| Formula | Symmetry | Functional | Result |
|---|---|---|---|
| La$_2$MgIn$_2$ | C2/m, no. 12 | r2SCAN | nearest neighbours (Mg–In) 2.87 Å; nearest neighbours (La–In) 3.37 Å |
| Mn7FeO10Cl3 | Fm-3m | r²SCAN+U | nearest neighbours (Mn–O) 1.86 Å; nearest neighbours (Fe–O) 2.03 Å; nearest neighbours (Mn–Cl) 2.58 Å |
| Cr$_2$SnV$_3$(PO$_4$)$_6$ | P1, no. 1 | r²SCAN+U | nearest neighbours (P–O) 1.50 Å; nearest neighbours (V–O) 1.92 Å; nearest neighbours (Sn–O) 1.97 Å; nearest neighbours (Cr–O) 2.06 Å |
| La$_2$AlCrO$_6$ | C2/m, no. 12 | r²SCAN+U | nearest neighbours (Al–O) 1.90 Å; nearest neighbours (Cr–O) 1.98 Å; nearest neighbours (La–O) 2.43 Å |
| C$_{22}$H$_{23}$ClN$_2$O$_3$ | P1, no. 1 | r²SCAN+rVV10 | nearest neighbours (C–H) 1.08 Å; nearest neighbours (C–N) 1.16 Å; nearest neighbours (C–C) 1.33 Å; nearest neighbours (C–O) 1.36 Å; nearest neighbours (C–Cl) 1.81 Å |
| CsIrO$_4$ | C2/c, no. 15 | r2SCAN | nearest neighbours (Ir–O) 1.75 Å; nearest neighbours (Cs–O) 3.05 Å |
| C$_{14}$H$_{12}$CdN$_4$OS$_2$ | C2/c, no. 15 | r²SCAN+rVV10 | nearest neighbours (Cd–N) 2.30 Å |
| NaNi2S3 | P-3m1 | r2SCAN | nearest neighbours (Ni–S) 2.19 Å; nearest neighbours (Na–S) 2.94 Å |